DFT results

When a surface Hf atom (bonded to 4 O and 2 F, and to P of the adsorbate; 1.0 Å below the adsorbate-free surface's top heavy atom) beside intact adsorbed PH3 on monoclinic HfO₂(001) after fluorination, with 7.6 F atoms/nm² in bridge sites (at a coverage of 0.95/nm²) is calculated with r²SCAN+rVV10 (remark: one of several forms of this termination; the surface is metastable, as it has a lower form), the smallest bond length d(Hf–O) is 1.94 Å, the maximum Hf–O bond length is 2.23 Å, the smallest bond length d(Hf–F) is 2.10 Å, the maximum Hf–F bond length is 2.16 Å and the Hf(surface)-P(adsorbate) bond distance is 2.83 Å.

When a defect pair of a Ga dopant on a Si site and a B dopant on a Si site (GaSi–BSi) in α-quartz silica (lowest-energy configuration for each charge state) is calculated with DD-r²SCAN (remark: the pair may not be bound; not checked against measurements), the min eig(Pij), elastic dipole tensor, q = -2, EF − E_VBM = 0 (positive for expansion) is -4.0 eV, the intermediate principal value of the force dipole tensor (elastic dipole, positive for dilation of the crystal) in the -2 charge state, EF at the valence band top is -2.7 eV and the P1 in the -2 charge state for EF = Ev (elastic dipole principal values ordered P1 ≥ P2 ≥ P3, positive for dilatation of the crystal) is 2.5 eV.

When an In atom (bonded to 5 O; 2.70 Å from the defect) at interstitial H (charge +1; as a hydroxyl; nearest metals In at 2.6 Å, Ga at 2.7 Å, In at 2.7 Å, In at 2.8 Å and In at 2.8 Å) in amorphous In-Ga-Zn oxide (In:Ga:Zn = 3:1:1) is calculated with HSE06 on r²SCAN geometries (remark: such values missed their lab check, which had only other elements; a learned potential made the glass), the quadrupole coupling constant C_Q of ¹¹⁵In is 216 MHz.